ωB97X-D3(BJ) run on protonolysis reaction TiBr4 + (CH3)2NNH2 → Ti(CH3N(CH3)NH)Br3 + HBr in the gas phase finished: activation entropy at 298 K and 1 bar (from separated reactants, singlet path) = -182.7 J/(mol K), zero-point contribution to the activation enthalpy (from separated reactants, singlet path) = -3.1 kJ/mol